First-principles data

## Ba2MgC6O6N6 (space group R-3, no. 148), O-on-N antisite defect (O_{N})
r2SCAN with HSE06 band edges results
remark: further charges may be stable
transition level above valence band (+1/-1): 4.21 eV
transition level below conduction band (+1/-1): 1.49 eV

## BaBiOsO6 (space group P312)
r²SCAN results
spin wave stiffness: 711 meV Å²
exchange stiffness: 1.9 pJ/m